Calculated properties

* O vacancy plus H close to the interface between Al2O3 and the (0001) face of GaN, 4.8 Å inside the a-Al2O3 layer, measured from interface 1 with the Ga-face (0001) of GaN: TASK (remark: one site in one model; one charge is only metastable; the same calculation in HSE06 missed its lab check) energy of the +1/0 transition level relative to the valence-band edge of GaN 3.83 eV
* V_N defect in the interface region of SiO2 on GaN(1-100), 1.7 Å deep in GaN, measured from interface 1, 4-fold coordinated by Ga: DFT (r2SCAN) (remark: one site in one model; one charge is only metastable; the defect moves or rebonds away from this site; the same calculation in HSE06 missed its lab check) energy of the +1/0 transition level relative to the valence-band edge of GaN 3.34 eV